Computed values

orthorhombic Ti3NbB4 [Amm2]; r2SCAN; reflectance at 450 nm: 44 %; reflectance at 550 nm: 46 %; reflectance at 633 nm: 50 %; reflectance at 650 nm: 51 %
cubic PtZn4 [Im-3m]; r2SCAN; reflectance at 450 nm: 63 %; reflectance at 550 nm: 68 %; reflectance at 633 nm: 63 %; reflectance at 650 nm: 62 %
cubic CaYPtCu [F-43m]; r2SCAN; reflectance at 450 nm: 34 %; reflectance at 550 nm: 43 %; reflectance at 633 nm: 51 %; reflectance at 650 nm: 51 %
tetragonal ZrPd6Au2 [P42/mnm]; r2SCAN; reflectance at 450 nm: 53 %; reflectance at 550 nm: 54 %; reflectance at 633 nm: 58 %; reflectance at 650 nm: 58 %
tetragonal PdAl2 [I4/mmm]; r2SCAN; reflectance at 450 nm: 56 %; reflectance at 550 nm: 51 %; reflectance at 633 nm: 56 %; reflectance at 650 nm: 58 %
tetragonal Zr5ZnAl4 [P4/mmm]; r2SCAN; reflectance at 450 nm: 49 %; reflectance at 550 nm: 47 %; reflectance at 633 nm: 50 %; reflectance at 650 nm: 51 %
cubic Li2CdSb [Fm-3m]; r2SCAN; reflectance at 450 nm: 62 %; reflectance at 550 nm: 58 %; reflectance at 633 nm: 45 %; reflectance at 650 nm: 45 %
tetragonal Au5AlBi [P4/mmm]; r2SCAN; reflectance at 450 nm: 64 %; reflectance at 550 nm: 73 %; reflectance at 633 nm: 78 %; reflectance at 650 nm: 78 %
orthorhombic SrCa3Ag4 [Pmm2]; r2SCAN; reflectance at 450 nm: 65 %; reflectance at 550 nm: 67 %; reflectance at 633 nm: 69 %; reflectance at 650 nm: 69 %
tetragonal Sr2Ni4ZnAs3 [P-4m2]; r2SCAN; reflectance at 450 nm: 37 %; reflectance at 550 nm: 49 %; reflectance at 633 nm: 60 %; reflectance at 650 nm: 60 %
cubic Pd3VSe4 [P-43m]; r2SCAN+rVV10; reflectance at 450 nm: 35 %; reflectance at 550 nm: 25 %; reflectance at 633 nm: 38 %; reflectance at 650 nm: 38 %
orthorhombic CaAuInGa [Cmc21]; r2SCAN; reflectance at 450 nm: 59 %; reflectance at 550 nm: 57 %; reflectance at 633 nm: 56 %; reflectance at 650 nm: 56 %
hexagonal YAg2Al3 [P6/mmm]; r2SCAN; reflectance at 450 nm: 57 %; reflectance at 550 nm: 62 %; reflectance at 633 nm: 60 %; reflectance at 650 nm: 59 %
monoclinic Mg2HfNb3N6 [C2/m]; r2SCAN; reflectance at 450 nm: 30 %; reflectance at 550 nm: 44 %; reflectance at 633 nm: 51 %; reflectance at 650 nm: 52 %
MgFePt6 [P4/mmm]; r2SCAN; reflectance at 450 nm: 63 %; reflectance at 550 nm: 66 %; reflectance at 633 nm: 69 %; reflectance at 650 nm: 69 %
YNi3Cu9 [C2/m]; r2SCAN; reflectance at 450 nm: 58 %; reflectance at 550 nm: 61 %; reflectance at 633 nm: 62 %; reflectance at 650 nm: 62 %
hexagonal Nb6FeAl2 [P-62m]; r2SCAN; reflectance at 450 nm: 55 %; reflectance at 550 nm: 56 %; reflectance at 633 nm: 56 %; reflectance at 650 nm: 56 %
MgZrRhPt [F-43m]; r2SCAN; reflectance at 450 nm: 41 %; reflectance at 550 nm: 39 %; reflectance at 633 nm: 39 %; reflectance at 650 nm: 40 %
tetragonal BaSrLa2Ir [P4/mmm]; r2SCAN; reflectance at 450 nm: 50 %; reflectance at 550 nm: 54 %; reflectance at 633 nm: 53 %; reflectance at 650 nm: 53 %
orthorhombic Sc2ZnN [Cmcm]; r2SCAN; reflectance at 450 nm: 43 %; reflectance at 550 nm: 43 %; reflectance at 633 nm: 50 %; reflectance at 650 nm: 51 %
orthorhombic La2Zn5Al [Cmcm]; r2SCAN; reflectance at 450 nm: 58 %; reflectance at 550 nm: 58 %; reflectance at 633 nm: 56 %; reflectance at 650 nm: 56 %
tetragonal WMnAl2 [P4mm]; r2SCAN; reflectance at 450 nm: 56 %; reflectance at 550 nm: 54 %; reflectance at 633 nm: 54 %; reflectance at 650 nm: 54 %
monoclinic Ti3Ru5P4 [Pm]; r2SCAN; reflectance at 450 nm: 54 %; reflectance at 550 nm: 56 %; reflectance at 633 nm: 56 %; reflectance at 650 nm: 56 %
cubic HfPdZnIn [F-43m]; r2SCAN; reflectance at 450 nm: 41 %; reflectance at 550 nm: 45 %; reflectance at 633 nm: 51 %; reflectance at 650 nm: 51 %